| Formula | Case | Method | Remark | Result |
|---|---|---|---|---|
| perovskite SrTiO3 with 1 Zn for Ti and 1 O vacancy in 4 formula units | lowest arrangement found, stress-free, space group Cm, pseudocubic axes a ≤ b ≤ c | r2SCAN+rVV10 | not checked against measurements; its symmetry isn't settled | lattice constant a 3.901 Å; lattice constant b 3.919 Å; lattice constant c 3.937 Å; volume per formula unit 60.18 Å³; mean bond angle at the anions that join octahedra 169.5 degrees; largest deviation of a cell angle from 90° 0.3 degrees |
| rhombohedral antimony(III) telluride | Ru dopant on a Sb site (Ru_Sb) | DD-RSH-CAM | - | distance from the Ru atom to its nearest neighbour, Te (charge -1) 2.67 Å; displacement of the Ru atom from the lattice site (charge -1) 0.31 Å |
| the product complex of the gas-phase reaction Hf(N(CH3)2)3Cp + HOSiH2OSiH2OH → Hf(OSiH2OSiH2OH)(N(CH3)2)3 + CpH | singlet; second reactant: a molecular model of a pair of neighbouring silanols; surface modeled: silica | ωB97X-D3(BJ) | - | Hf-C distance (bond that the reaction breaks) 4.17 Å; Hf-C Mayer bond order (bond that the reaction breaks) 0.02; H-O distance (bond that the reaction breaks) 2.37 Å; H-O Mayer bond order (bond that the reaction breaks) 0.00; Hf-O distance (bond that the reaction forms) 2.02 Å; Hf-O Mayer bond order (bond that the reaction forms) 0.81 |
| reaction 8 Al3Sc(s) + Sc(MeCp)3(g) → 6 Al4C3(s) + 9 ScH2(s) + 3/2 H2(g) | - | optB88-vdW//rev-vdW-DF2 | this method missed its lab check, putting depositions too far uphill | electronic reaction energy -13.68 eV; reaction free energy with each gas at 1 bar (200 °C) -14.34 eV; reaction free energy with each gas at 1 bar (300 °C) -13.97 eV; reaction free energy with each gas at 1 bar (400 °C) -13.62 eV |